intermetallic Ta2Nb2NiPd (P4mm, tetragonal) / optB88-vdW / volume: 16.4 Å³/atom
calcium zinc hafnium oxide CaZnHf2O6 (Imm2, orthorhombic) / DFT-PBEsol / formation energy: -2.97 eV/atom
RuIr (P-6m2) / DFT (LDA) / formation energy: -0.03 eV/atom
intermetallic AgZrPd2 (P4/mmm, tetragonal) / DFT-r2SCAN / theoretical band gap: 0.00 eV
ZnCdAl2I8 (P1) / HSE06+D3(BJ) / theoretical band gap: 3.33 eV
Ag3NbSe3Te (R3m) / DFT-r2SCAN / theoretical band gap: 1.43 eV
Nb2AlC MAX phase (P63/mmc) / AM05 / density of states within about 0.2 eV of the Fermi level: 0.394 states/eV per atom
Cl2PZn2 (C2/m, monoclinic) / DFT (LDA) / hole mass (harmonic mean over directions): 0.646 m_e